Calculated properties

Task: estimate the HSE06 result for ordered Mg0.25Cd0.5Zn0.25Se in R3m (remark: without LO-TO splitting).
Answer: ω_max(Γ) 304 cm⁻¹

Q: What does PBEsol give for Cu1 Nb1 Ni2 in P4/mmm (at the lattice parameters of NbIr2Cu) (remark: without LO-TO splitting)?
A: The ω_max(Γ) is 159 cm⁻¹.

Q: What does r2SCAN give for C4 Si1 Ta2 W1 in P3m1 (remark: without LO-TO splitting)?
A: The ω_max(Γ) is 734 cm⁻¹.

Q: What does HSE06 give for Ba1 La2 O6 Sn1 in R3 (remark: without LO-TO splitting)?
A: The ω_max(Γ) is 574 cm⁻¹.

Q: What does PBEsol give for Ir2 V1 Zn1 in P4/mmm (at a pressure of 8 GPa) (remark: without LO-TO splitting)?
A: The ω_max(Γ) is 308 cm⁻¹.

Q: What does PBEsol give for ordered Ba0.25Ca0.75Ge2 in R32 (remark: without LO-TO splitting)?
A: The ω_max(Γ) is 250 cm⁻¹.

Q: What does LDA give for F6 W1 Zn1 in P312 (remark: doubtful: a missing or small moment may come from starting with too little spin, or none; without LO-TO splitting)?
A: The ω_max(Γ) is 632 cm⁻¹.

Q: What does PBEsol give for Al1 Cs1 S2 in C2/c (+2.4% strain applied along the [010] axis) (remark: without LO-TO splitting)?
A: The ω_max(Γ) is 517 cm⁻¹.